| Crystal | Symmetry | Theory | Result |
|---|---|---|---|
| marokite (CaMn2O4) | - | r2SCAN+U | RMS atomic displacement (O, a axis, 298 K) 0.081 Å; rms displacement u_rms of O along [010] at T = 298 K 0.076 Å; O c-axis RMS displacement at 298 K 0.070 Å |
| MgZn2CrN4 | Pmn2_1 | DFT (r2SCAN) | RMS atomic displacement (Cr, a axis, 298 K) 0.056 Å; rms displacement u_rms of Cr along [010] at T = 298 K 0.057 Å; Cr c-axis RMS displacement at 298 K 0.058 Å; RMS atomic displacement (N, a axis, 298 K) 0.074 Å; rms displacement u_rms of N along [010] at T = 298 K 0.074 Å; N c-axis RMS displacement at 298 K 0.075 Å |